SevenNet-0 (machine-learned potential) run on CuGaO2 [P3m1] finished: c44 = 12.52 GPa